Within transition-state theory on rev-vdW-DF2//r2SCAN+rVV10, the reaction N-H* + HfCl4 → N-HfCl3* + HCl at a full inhibitor layer of butyltrihydroxysilane (bound by Si(nBu)(OH)3 + NH2* → SiC4H11O3* + NH3; 3.4 per nm²) on amorphous Si<sub>3</sub>N<sub>4</sub> with surface densities of 4.3 NH<sub>2</sub> and 4.3 NH per nm² (lateral cell area 1.16 nm², under 10 Pa of gas) (remark: not checked against measurements; an unconfirmed saddle; its edge-sharing tetrahedra may be unusually reactive; one patch of a glass that a learned potential made; the slab has a lower form; with estimated vibrations) is found to have a log10 of the forward rate constant from the adsorbed state (s⁻¹) at 250 °C of -8.9.